Calculated properties

At the r2SCAN meta-GGA level, B2 CoSi (at 600 K) (remark: These force constants put the top of the spectrum at 397 cm⁻¹, where frozen waves give 421, so the fit is doubtful) shows a median phonon MFP for thermal transport of 4.0 nm, a median v_g of heat-carrying phonons of 3.1 km s⁻¹ and a median lifetime of heat-carrying phonons of 1.1 ps. At the r2SCAN meta-GGA level, monoclinic Fe3Ga4 (C2/m) (at 600 K) shows a median phonon MFP for thermal transport of 10 nm, a median v_g of heat-carrying phonons of 2.5 km s⁻¹ and a median lifetime of heat-carrying phonons of 3.5 ps.